Simulation summary

compound & case & theory & remark & result \\
\hline
SnO$_{2}$ (P42/mnm) doped on the O site at an atomic ratio I/(I+O) of 3.12% (1.7×10²¹ cm⁻³) & periodic array of neutral dopants, at the undoped r2SCAN lattice, site symmetry m, no spin-orbit coupling & LAK on r2SCAN geometries & the same calculation in HSE06 missed its lab check; the host is distorted throughout the cell; another form is close in energy, and other methods may prefer it & computed shift in bandgap energy from the undoped to the doped crystal (host-like band edges) 0.262 eV \\
bare (010) face of beta-Ga$_{2}$O$_{3}$ & surface O atom (bonded to 2 Ga, and to Si of the adsorbate; 0.9 Å above the adsorbate-free surface's top heavy atom) beside reacted SiHMe3 (split into C3H9Si (on O) and H (on Ga)), coverage 0.73 per nm² & PBEsol ΔSCF on r2SCAN+rVV10 geometries & its lab check passed, but had no case like this; the surface is metastable, as it has a lower form; other products may be lower & E$_{B}$(O 1s) (adsorbate-free surface E$_{vac}$ = 0, calibrated to one experimental line) 537.45 eV; O 1s core-level shift with respect to the substrate line 1.03 eV \\
C on O's site with added H near the interface of amorphous HfO2 on amorphous InGa3Zn2O8 & 1.9 Å into the amorphous InGa3Zn2O8 from interface 1 & HISS & one site in one model; one charge is only metastable; the passivant doesn't stay bonded at the defect; includes a wider rearrangement of the stack; its depth differs with its charge; the same calculation in HSE06 missed its lab check & +5/+4 CTL referenced to the VBM of amorphous InGa$_{3}$Zn$_{2}$O$_{8}$ 5.93 eV \\
second transition state in the aqueous oxidation of the Si-Ge bond of Si(GeH3)2(OH)-GeH3 (a cluster model of SiGe) by peracetic acid with HF & 3 further explicit waters, etchant at 1 mol/L, its parts already together, multistep oxidation; at this point: Ge-O forms, Si-Ge breaks, O-O breaks and 2 H transfers & ωB97M-V/SMD//B3LYP-D4 & - & WBI of the Si–Ge bond to the leaving group 0.76; intrinsic atomic orbital (IAO) charge on the Si center 0.86 e; IAO partial charge of the leaving germanium atom 0.17 e \\